At the SG4 level, the tetragonal TiRu3RhAl3(1 1 0) surface (P4mm) (10.6 Å slab) shows a density of states within about 0.2 eV of the Fermi level of 0.811 states/eV per atom.